Q: What does HSE give for an F-decorated N vacancy near the interface of Al0.25Ga0.75N grown pseudomorphically on GaN(0001) (1.0 Å into the Al0.25Ga0.75N from interface 1, the Ga face, (0001), of GaN against Al0.25Ga0.75N) (remark: one site in one model; this method missed its lab check)?
A: The isotropic hyperfine coupling constant A_iso of the 69Ga nucleus with the most spin density, charge state +1 is 1822.6 MHz.

Task: estimate the HSE result for an N vacancy with added H near the interface of SiO2 on the polar faces of GaN (5.9 Å into the GaN from interface 2, the N face, (000-1), of GaN against SiO2) (remark: one site in one model; this method missed its lab check).
Answer: isotropic hyperfine coupling constant A_iso of the 69Ga nucleus with the most spin density, charge state +1 867.2 MHz